harmonic transition-state theory on r²SCAN+rVV10//rev-vdW-DF2 run on conversion of adsorbed Ru(cymene)(chd) into adsorbed Ru(cyclo[C(C(CH3)2)CHCHC(CH3)CHCH])(chd) and adsorbed H on Ru(0001) precovered with 5.7 CO per square nanometre, 1.59 nm² cell, chd: 1,3-cyclohexadiene, cymene: p-cymene (remark: the same calculation in rev-vdW-DF2 missed its lab check on clean surfaces' barriers; may be too fast, as any rise to the separated fragments isn't counted) finished: lg(k_fwd/s⁻¹) at 200 °C = 8.6, lg(k_fwd/s⁻¹) at 300 °C = 9.4, lg(k_fwd/s⁻¹) at 400 °C = 10.0
harmonic transition-state theory on r²SCAN+rVV10//rev-vdW-DF2 run on reaction Rh(C2H4)2(Cp)* + O* → Rh(C2H4)2* + cyclo[CH(O)CHCHCHCH]* on Rh(100) (remark: the same calculation in rev-vdW-DF2 missed its lab check on barriers; an adsorbate's ring lies on the surface, and has nearly left its metal; the saddle is only one stage's, and another may be higher; DFT didn't follow the whole path) finished: log10(kf/s⁻¹) at 200 °C, per site at unit coverages = -3.0, log10(kf/s⁻¹) at 300 °C, per site at unit coverages = -0.5, log10(kf/s⁻¹) at 400 °C, per site at unit coverages = 1.3